[rev-vdW-DF2] reaction MoO2(acac)2* + O* → MoO2(acac)* + CH3C(O)2CHC(CH3)O* on Mo(110), acac: acetylacetonate (remark: this method puts whole depositions too far uphill): reaction energy (each species adsorbed separately) = -0.24 eV
[r2SCAN+rVV10] clean ruthenium (0001) surface, reaction [C4H9N]H* + HfCp(NMe2)3 → [C4H9N]Hf(C5H5)(NMe2)2* + HNMe2 (HfCp(NMe2)3 = (cyclopentadienyl)tris(dimethylamido)hafnium) at a full inhibitor layer of butylamine (bound by BuNH2 → C4H10N* + ½ H2; 2.5 per nm²), 1.57 nm² cell (remark: not checked against measurements): reaction energy (from the separated reactants to the adsorbed products) = -0.14 eV
[rev-vdW-DF2//r2SCAN+rVV10] amorphous SiO2 with 4.1 OH per 100 Å² of surface, reaction toluidine → C7H8N* + H* (by N-H scission, opening one of the surface's Si-O bonds; toluidine = p-toluidine), 1.45 nm² cell (remark: not checked against measurements; one patch of a glass that a learned potential made; the slab has a lower form): reaction energy (from the separated reactants to the adsorbed products) = -0.28 eV
[rev-vdW-DF2] the reaction cyclo[C(C)CCHCHCH]* → CCHCHCHCC* on Ir(211) (remark: not checked against measurements): reaction energy (each species adsorbed separately) = 0.02 eV
[RPBE//rev-vdW-DF2] CHCHCHCHCH(a) → CHCHCHCHC(a) + H(a) on the Rh(111) facet (remark: not checked against measurements): reaction energy (each species adsorbed separately) = -0.22 eV
[RPBE//rev-vdW-DF2] the reaction AlH2I* → AlH2* + I* on Cu(111) (remark: this method puts whole depositions too far uphill): reaction energy (each species adsorbed separately) = 0.06 eV